Simulation summary

crystal & symmetry & case & functional & remark & total spin moment per cell [μB] & highest spin moment of any atom [μB] \\
\hline
MgCd2Zn3O6 & Cm, #8 & neutral Cd vacancy (site 2 of 2), periodic cell with 36 atoms & DFT (PBE) & - & 1.989 & 0.274 \\
CO2 & P3_121, #152 & C-site B, substituted fraction x = 1/9 & PW91 & - & 1 & 0.114 \\
In3BiAlSb3 & R3m & Ge substituting for Al, 1 in 4 & DFT (LDA) & doubtful & 0.002 & 0.000 \\
Si3Ge3N8 & Pm, #6 & Ge-site Al (site 1 of 3), substituted fraction x = 1/6 & PBE+D3 & doubtful: the moment doesn't fit the electron count, so bands are partly filled on this k-mesh & 0.736 & 0.240 \\
Al4P3As & Cm & neutral Al vacancy (site 2 of 4), 32-atom cell & DFT (PBEsol) & doubtful: the moment doesn't fit the electron count, so bands are partly filled on this k-mesh & 1.109 & 0.120 \\
ScInAl2O6 & R3, #146 & neutral Al vacancy (site 1 of 2), periodic cell with 40 atoms & DFT (PBEsol) & - & 3 & 0.292 \\
cubic WO3 & - & neutral O vacancy, periodic cell with 32 atoms & DFT (r2SCAN) & doubtful: the moment doesn't fit the electron count, so bands are partly filled on this k-mesh & 0.667 & 0.162 \\
ZrTi3O8 & C222, #21 & Ti-site vanadium (site 2 of 2), substituted fraction x = 1/9 & DFT (PBE) & - & 1 & 0.708 \\